Simulation summary

We ran HSE06//r²SCAN+rVV10 on the reaction HF(g) → HF(surface, split or whole) on initially bare a-HfO2 with 7.5 HF adsorbed per nm² (1.20 nm² cell) (remark: not checked against measurements; a rebuilt layer, which a real surface needn't reach; one patch of a glass that a learned potential made) and found that its mean ΔE_rxn from zero up to this coverage is -1.47 eV and its mean energy change of the reaction on going from 5.0 nm⁻² to this coverage is -1.13 eV.
We ran RPBE//r²SCAN+rVV10 on the reaction H2O(g) → O(surface) + H2(g) on Al(111) + 21.8 O/nm² (adsorbed on the bare surface) (0.83 nm² cell) (remark: r2SCAN+rVV10 missed its lab check; a rebuilt layer, which a real surface needn't reach) and found that its mean ΔE_rxn from zero up to this coverage is -1.93 eV.
We ran rev-vdW-DF2//r²SCAN+rVV10 on the reaction OH(surface) + 1/2 Cl2(g) → Cl(surface) + 1/2 O2(g) + 1/2 H2(g) on OH-terminated MgO(111) (initial bridging hydroxyl density 13.1 nm⁻²) with 6.6 OH/nm² exchanged for Cl (0.92 nm² cell) (remark: not checked against measurements) and found that its mean ΔE_rxn from zero up to this coverage is 1.75 eV.
We ran RPBE//r²SCAN+rVV10 on the reaction H(g) → H(surface) on initially bare Cu(100), after adsorbing 1.0 H per nm² (1.01 nm² cell) (remark: r2SCAN+rVV10 missed its lab check) and found that its mean ΔE_rxn from zero up to this coverage is -2.24 eV.
When the reaction HCl(g) → HCl(surface, split or whole) on rearranged amorphous SiO2 with free OH groups after adsorption of 0.7 HCl/nm² (1.45 nm² cell) is calculated with HSE06//r²SCAN+rVV10 (remark: not checked against measurements; a rebuilt layer, which a real surface needn't reach; its edge-sharing tetrahedra may be unusually reactive; one patch of a glass that a learned potential made), the mean ΔE_rxn from zero up to this coverage is -1.35 eV.
We ran RPBE//r²SCAN+rVV10 on the reaction H(g) → H(surface) on H-adsorbed Si(100) (θ = 10.2 H/nm², clean starting surface: p(2×2), buckled dimers) (1.18 nm² cell) (remark: r2SCAN+rVV10 missed its lab check on metals; a rebuilt layer, which a real surface needn't reach) and found that its mean ΔE_rxn from zero up to this coverage is -2.86 eV.
When the reaction NH2(surface) + 1/2 Cl2(g) → Cl(surface) + 1/2 N2(g) + H2(g) on β-Si3N4(0001) carrying NH2 at 6.0 per nm² and NH at 6.0 per nm², with 0.7 NH2 per nm² converted to Cl (1.50 nm² cell) is calculated with rev-vdW-DF2//r²SCAN+rVV10 (remark: not checked against measurements), the mean ΔE_rxn from zero up to this coverage is -0.45 eV.
When the reaction HF(g) → F(surface) + 1/2 H2(g) on Mo(100) + 15.2 F/nm² (adsorbed on the bare surface) (0.79 nm² cell) is calculated with rev-vdW-DF2//r²SCAN+rVV10 (remark: r2SCAN+rVV10 missed its lab check; r2SCAN+rVV10's magnetism here may be an artefact), the mean ΔE_rxn from zero up to this coverage is -1.25 eV.
When the reaction O(surface) + Cl2(g) → 2 Cl(surface) + 1/2 O2(g) on α-Al2O3(0001) (initially bare) after replacement of 5.1 O/nm² with 2 Cl per O (1.37 nm² cell) is calculated with HSE06//r²SCAN+rVV10 (remark: not checked against measurements; a rebuilt layer, which a real surface needn't reach), the mean ΔE_rxn from zero up to this coverage is -0.09 eV.
We ran RPBE//r²SCAN+rVV10 on the reaction OH(surface) + 1/2 F2(g) → F(surface) + 1/2 O2(g) + 1/2 H2(g) on hydroxylated anatase TiO2(001), with 4.7 terminal OH per nm², after replacing 4.7 OH per nm² by F (1.28 nm² cell) (remark: not checked against measurements) and found that its mean ΔE_rxn from zero up to this coverage is -0.80 eV.
We ran rev-vdW-DF2//r²SCAN+rVV10 on the reaction O(surface) + Br2(g) → 2 Br(surface) + 1/2 O2(g) on initially bare wurtzite ZnO(10-10) with 3.0 O per 100 Å² each replaced by 2 Br (1.34 nm² cell) (remark: not checked against measurements; a rebuilt layer, which a real surface needn't reach) and found that its mean ΔE_rxn from zero up to this coverage is -0.97 eV.
When the reaction 1/2 O2(g) → O(surface) on initially bare Ru(0001), after adsorbing 5.3 O per nm² (0.76 nm² cell) is calculated with r²SCAN+rVV10 (remark: this method missed its lab check), the mean ΔE_rxn from zero up to this coverage is -3.10 eV and the mean energy change of the reaction on going from 4.0 nm⁻² to this coverage is -2.55 eV.